Simulation summary

Calculations on C14H34B18CoOS4 (space group P1, no. 1) with r²SCAN+rVV10 yield a volume of 9 Å³ per atom. With r2SCAN meta-GGA, we obtain for Zr2Au3 (space group P4/nmm, no. 129) an electrons outside the atoms per formula unit of 0.09. Calculations on K4MnRu4(CO3)8·8H2O (space group P-1, no. 2) with r²SCAN+U+rVV10 yield a bulk over shear modulus of 2.59, a longitudinal sound speed of 4.04 km/s, a transverse sound speed of 2.04 km/s, a mean sound speed of 2.29 km/s, a Debye temperature of 308 K and a minimum lattice thermal conductivity of 0.92 W/(m K). Calculations on Rh3InPbS2 (space group R-3m, no. 166) with r2SCAN meta-GGA yield a states at the Fermi level of 0.23 per eV per atom. Calculations on C24H24CuN6O14S2 (space group P-1, no. 2) with r²SCAN+rVV10 yield an electron density of states mass of 10 m_e, an effective density of conduction states at 300 K of 8e+20 per cm³, a distance to the next conduction band of its spin of 0.36 eV, a distance to the conduction bottom of the other spin of 0.38 eV, a hole density of states mass of 11 m_e and an effective density of valence states at 300 K of 8.9e+20 per cm³. With r2SCAN meta-GGA, we obtain for RhCuAuIn (space group Pmmm, no. 47) an absorption of a small sphere in water (400 to 700 nm) of 16 μm²/μm³ and an absorption of a small sphere in water (700 to 1350 nm) of 5.7 μm²/μm³. With r2SCAN meta-GGA, we obtain for NaCaAlH6 (space group F-43m, no. 216) a mean Bader basin volume (Na) of 8.7 Å³, a mean Bader basin volume (Ca) of 13.5 Å³, a mean Bader basin volume (Al) of 4.1 Å³ and a mean Bader basin volume (H) of 10.8 Å³. Calculations on LaMgCuIn (space group F-43m, no. 216) with r2SCAN meta-GGA yield a formation energy of -0.3 eV per atom.